First-principles data

CoNi3Pt2 (space group P3m1, trigonal) / MACE-MPA-0 (machine-learned potential) / cell volume per atom: 12.9 A^3/atom
half-Heusler ZrIrAs (space group F-43m) / r2SCAN0 / cell volume per atom: 18.8 A^3/atom
TiCu2Ir (space group Fm-3m, cubic) / hybrid DFT (HSE06) / cell volume per atom: 13.3 A^3/atom
Cr3MnIn2 (space group P4mm, tetragonal) / DFT-PBEsol (remark: doubtful) / cell volume per atom: 14.6 A^3/atom